Relaxed structures from a DFT study of the etch step (*Ge)GeH2Cl → *GeH + GeHCl(g) (GeHCl leaving) on Ge(111), with one H on each top Ge atom

They can include metastable forms, forms that only their symmetry keeps from distorting, and reference structures, such as a clean host or a free molecule. Many lattices were held, and may come from another functional. Learned potentials proposed many of the starting structures, and made any amorphous part.

A slab (1 Cl, 55 Ge and 19 H atoms), relaxed in r2SCAN+rVV10 with the first 27 atoms held:
75
Lattice="11.9997 0 0 -5.9999 10.3921 0 0 0 25" pbc="T T F"
H 0 0 6
H 4 0 6
H 8 0 6
H -2 3.464 6
H 2 3.464 6
H 6 3.464 6
H -4 6.928 6
H 0 6.928 6
H 4 6.928 6
Ge 0 0 7.541
Ge 4 0 7.541
Ge 8 0 7.541
Ge -2 3.464 7.541
Ge 2 3.464 7.541
Ge 6 3.464 7.541
Ge -4 6.928 7.541
Ge 0 6.928 7.541
Ge 4 6.928 7.541
Ge 0 2.309 8.358
Ge 4 2.309 8.358
Ge 8 2.309 8.358
Ge -2 5.773 8.358
Ge 2 5.773 8.358
Ge 6 5.773 8.358
Ge -4 9.237 8.358
Ge 0 9.237 8.358
Ge 4 9.237 8.358
Ge 0 2.307 10.797
Ge 4 2.303 10.792
Ge 8 2.308 10.797
Ge -2 5.771 10.797
Ge 1.999 5.772 10.797
Ge 6.001 5.773 10.796
Ge -4.002 9.233 10.796
Ge -0.002 9.234 10.797
Ge 3.999 9.237 10.798
Ge 2.001 1.15 11.612
Ge 6.001 1.152 11.614
Ge 10.001 1.154 11.622
Ge 0.001 4.616 11.617
Ge 4.002 4.613 11.598
Ge 8 4.616 11.62
Ge -2.001 8.079 11.618
Ge 2.001 8.082 11.619
Ge 5.998 8.081 11.622
Ge 4.002 4.613 14.035
Ge 2 1.151 14.052
Ge 5.999 1.153 14.055
Ge 10 1.153 14.067
Ge 0.002 4.616 14.059
Ge 8.002 4.618 14.064
Ge -2.001 8.083 14.063
Ge 1.99 8.09 14.066
Ge 6.004 8.092 14.072
Ge 4 0.001 14.844
Ge -1.996 3.461 14.848
Ge 2.006 3.46 14.834
Ge 6 3.462 14.839
Ge -0.002 6.922 14.847
Ge 3.998 6.922 14.826
Ge 0.004 0.01 14.86
Ge 7.996 0.007 14.855
Ge -3.998 6.925 14.852
H 0.041 0.026 16.405
H 4.003 0.001 16.393
H 7.975 0.015 16.401
H -1.991 3.459 16.398
H 2.02 3.465 16.385
H 5.99 3.46 16.39
H -3.986 6.925 16.402
H 0.001 6.919 16.397
Ge 4.038 6.728 17.241
H 5.303 6.048 17.768
H 2.8 6.057 17.837
Cl 4.081 8.728 18.095

A slab (1 Cl, 55 Ge and 19 H atoms), relaxed in r2SCAN+rVV10 with the first 27 atoms held:
75
Lattice="11.9997 0 0 -5.9999 10.3921 0 0 0 25" pbc="T T F"
H 0 0 6
H 4 0 6
H 8 0 6
H -2 3.464 6
H 2 3.464 6
H 6 3.464 6
H -4 6.928 6
H 0 6.928 6
H 4 6.928 6
Ge 0 0 7.541
Ge 4 0 7.541
Ge 8 0 7.541
Ge -2 3.464 7.541
Ge 2 3.464 7.541
Ge 6 3.464 7.541
Ge -4 6.928 7.541
Ge 0 6.928 7.541
Ge 4 6.928 7.541
Ge 0 2.309 8.358
Ge 4 2.309 8.358
Ge 8 2.309 8.358
Ge -2 5.773 8.358
Ge 2 5.773 8.358
Ge 6 5.773 8.358
Ge -4 9.237 8.358
Ge 0 9.237 8.358
Ge 4 9.237 8.358
Ge -0.002 2.309 10.797
Ge 3.998 2.301 10.791
Ge 7.998 2.311 10.799
Ge -2.003 5.773 10.798
Ge 1.996 5.772 10.795
Ge 6.001 5.777 10.802
Ge -4.008 9.234 10.8
Ge -0.01 9.241 10.79
Ge 4.001 9.238 10.8
Ge 1.998 1.152 11.613
Ge 6.001 1.154 11.618
Ge 9.998 1.154 11.62
Ge -0.003 4.617 11.617
Ge 4.001 4.61 11.596
Ge 7.999 4.619 11.627
Ge -2.004 8.082 11.612
Ge 1.993 8.087 11.596
Ge 5.996 8.081 11.648
Ge 4 4.577 14.035
Ge 1.96 8.103 14.035
Ge 6.003 1.15 14.06
Ge 1.998 1.153 14.052
Ge 10 1.151 14.065
Ge -0.003 4.618 14.061
Ge 8.001 4.619 14.074
Ge -2.005 8.087 14.053
Ge 6.023 8.102 14.113
Ge 3.976 6.91 14.725
Ge 4 0.002 14.843
Ge 1.995 3.459 14.844
Ge -0.01 6.925 14.847
Ge 0.004 0.026 14.88
Ge 8.003 0.003 14.861
Ge -1.998 3.458 14.853
Ge 6.006 3.455 14.851
Ge -3.979 6.921 14.876
H 3.631 6.845 16.293
H 0.041 0.064 16.421
H 5.984 3.447 16.399
H -1.987 3.451 16.402
H 2.017 3.466 16.392
H -3.913 6.929 16.419
H 0.012 6.935 16.395
H -1.999 10.389 16.392
H 1.995 10.37 16.407
Ge 4.908 6.584 17.637
H 3.507 6.101 18.228
Cl 4.615 8.722 18.226
